First-principles data

With PET-OMat-S (machine-learned potential), we obtain for Nb4Ga3Al (Pmm2) a lowest ω_opt(Γ) (< 0 if imaginary) of 59.01 cm^-1.
Calculations on V6NO (R-3) with GGA-PBEsol yield a lowest ω_opt(Γ) (< 0 if imaginary) of 91.79 cm^-1.
Calculations on AuAg2Bi4 (C2/m) with r²SCAN yield a lowest ω_opt(Γ) (< 0 if imaginary) of 31.10 cm^-1.
Calculations on Cd3Hg3S2Te4 (P3m1) with Stillinger-Weber (force field) yield a lowest ω_opt(Γ) (< 0 if imaginary) of 23.00 cm^-1.
With MACE-MPA-0 (machine-learned potential), we obtain for Mn2CoMg (F-43m) (remark: not the ground state) a lowest ω_opt(Γ) (< 0 if imaginary) of 149.3 cm^-1.
With GGA-PBEsol, we obtain for Tl4HClBr2 (P2/m) a lowest ω_opt(Γ) (< 0 if imaginary) of -156.8 cm^-1, an average high-frequency dielectric constant of 6.480 and a n_avg (long-wavelength limit, mean over directions) of 2.546.
Calculations on VPtGa (P6_3/mmc) with GGA-PBEsol (remark: not the ground state; doubtful) yield a lowest ω_opt(Γ) (< 0 if imaginary) of -75.02 cm^-1.
Calculations on Fr2AsOF5 (I4mm) with r2SCAN+D4 yield a lowest ω_opt(Γ) (< 0 if imaginary) of 47.88 cm^-1, an average high-frequency dielectric constant of 2.189, a n_avg (long-wavelength limit, mean over directions) of 1.480 and a birefringence n_∥ − n_⊥ relative to the optic axis of 0.002.
With MACE-MPA-0 (machine-learned potential), we obtain for CaLaZn (I4mm) a lowest ω_opt(Γ) (< 0 if imaginary) of 89.15 cm^-1.
Calculations on RuCo2NiAl2 (P3m1) with PET-OMat-S (machine-learned potential) yield a lowest ω_opt(Γ) (< 0 if imaginary) of 144.2 cm^-1.
With MACE-MPA-0 (machine-learned potential), we obtain for Pb2Sc2O5 (C2/m) a lowest ω_opt(Γ) (< 0 if imaginary) of -27.64 cm^-1.
Calculations on Ti2Co5NiAl4 (I4/mmm) with PET-OMat-S (machine-learned potential) yield a lowest ω_opt(Γ) (< 0 if imaginary) of 140.4 cm^-1.